Calculated properties

Hf2WPd (P4/mmm, #123), +1.5% uniaxial deformation along [110] / DFT-HSE06 / volume: 18.4 Å^3/atom
CaIn3Al (I4mm, #107), pressure: 2 GPa / r2SCAN+D3(BJ)+SOC / volume: 24.7 Å^3/atom
Sc3Ir2Ag (P4/mmm) / DFT-r2SCAN / volume: 17.7 Å^3/atom
YZr2NbO8 (I-4, #82) / DFT-r2SCAN / volume: 11.7 Å^3/atom